First-principles data

crystal & case & theory & remark & result \\
\hline
dissociation of adsorbed OCFO into adsorbed CFO and O on Ir(100) & - & optB88-vdW//rev-vdW-DF2 & not checked against measurements & reaction energy with each species adsorbed separately 0.04 eV \\
reaction Zr(cyclo[CCHCHCHCH])(N(CH3)2)3* → Zr(N(CH3)2)3* + cyclo[CCHCHCHCH]* on Al-terminated D023-ZrAl3(110) & - & r2SCAN+rVV10//rev-vdW-DF2 & this method puts whole depositions too far uphill & reaction energy with each species adsorbed separately 0.10 eV \\
SiH$_2$I$_2$* ⟶ SiH$_2$I* + I* on a 5.2 nm⁻² I-precovered, Si-terminated NbSi$_2$(10-12) surface & cell cross-section 1.53 nm^2 & rev-vdW-DF2 & not checked against measurements; the surface itself rearranges; an adsorbed state may be short-lived & reaction energy with each species adsorbed separately -0.78 eV \\
Si$_4$O$_5$N$_2$ in non-crystalline form & reaction Si-N + HBr → Si-Br + H-N of one molecule with one Si-N bond, one representative 1.73 Å bond, attacked Si coordinated by 2 O and 2 N, leaving N by 3 Si at 123° and 125° to that bond & r2SCAN on r2SCAN+rVV10 geometries & the same calculation in r2SCAN+rVV10 missed its lab check on reaction energies; a learned potential made the glass; the attacked bond doesn't fully break & energy change on reaction, starting from the free gas and the gas-free glass (negative when favoured) 0.96 eV \\
reaction Ti(CH3CH(CH3)O)4* → Ti(CH3CH(CH2)O)(CH3CH(CH3)O)3* + H* on Si/Ti-terminated Ti5Si3(0001) & - & RPBE//rev-vdW-DF2 & this method puts whole depositions too far uphill; the program warned about an electronic state & reaction energy with each species adsorbed separately -0.53 eV \\
reaction Hf(MeCp)2(CH3)* → Hf(MeCp)2* + CH3* on Si-terminated HfSi(210) (axes b < c < a) & - & RPBE//rev-vdW-DF2 & this method puts whole depositions too far uphill & reaction energy with each species adsorbed separately 0.73 eV \\
dissociation of adsorbed BHF$_2$ into adsorbed BHF and F on Pt(111) & - & RPBE//rev-vdW-DF2 & not checked against measurements & reaction energy with each species adsorbed separately 1.61 eV \\
HCOOH* → COOH* + H* on Rh(111) at a MeCp precoverage of 1.9 nm⁻² & cell cross-section 1.57 nm^2 & RPBE//rev-vdW-DF2 & not checked against measurements & reaction energy with each species adsorbed separately -0.50 eV \\
CO* → C* + O* on Br-precovered Mo(110) (6.2 Br atoms/nm²) & cell cross-section 1.12 nm^2 & RPBE//rev-vdW-DF2 & not checked against measurements & reaction energy with each species adsorbed separately -1.09 eV \\
bond-breaking step CH$_3$OH* → CH$_2$OH* + H* on fluorine-precovered ruthenium (0001), 11.8 F nm⁻² & cell cross-section 1.02 nm^2 & RPBE//rev-vdW-DF2 & not checked against measurements; the layer rearranges into a higher form than its reference, and a lower one may exist & reaction energy with each species adsorbed separately 1.56 eV \\
H/Si$_{0.5}$Ge$_{0.5}$(100)-(2×1) at a coverage of one H on each dimer atom & etch step (*Ge)(*GeH)(*Si)SiH → the surface without it + SiH2(g) (SiH2 leaving, with its neighbour's H), at the Si that starts bonded to H at 1.49, Si at 2.36, Ge at 2.40 and Ge at 2.45 Å, whose 2.40 Å bond breaks, whose 2.36 Å bond breaks, whose 2.45 Å bond breaks, 1.22 nm² cell & HSE06-D3(BJ)//r2SCAN+rVV10 & r2SCAN+rVV10 missed its lab check on desorption; for the first to leave a perfect terrace; one random arrangement of the alloy; other bonds change too & reaction energy for infinitely separated products 5.88 eV \\
reaction ZrCpCl3* + H* → ZrCl3* + CpH* on Si-terminated ZrSi2(021) (axes c < a < b) & - & optB88-vdW//rev-vdW-DF2 & this method puts whole depositions too far uphill & reaction energy with each species adsorbed separately 0.20 eV \\